Calculated properties

With transition-state theory on rev-vdW-DF2//r2SCAN+rVV10 (no better than guessing on published processes), we obtain for the initial uptake of HfCl4 after the inhibitor iodoethane (100 Pa; a layer with a one-molecule gap in each cell wherever it stays) on W(110) (clean) vs. a-SiO2 (4.1 OH nm⁻²) (precursor at 10 Pa) (remark: this method missed its lab check on sticking probabilities; first steps on ideal surfaces, not a film's selectivity; one patch of a glass that a learned potential made; the limits are for a further step that takes 1 s or no time; the slab has a lower form; this approach missed its lab check on selectivity; uptake on W(110) may be too high) a lower limit of log10 r_uptake(W(110)) − log10 r_uptake(SiO2) at 350 °C of -1.7 and an upper bound on log10 of the uptake-rate ratio, W(110) to SiO2, at 350 °C of 1.0.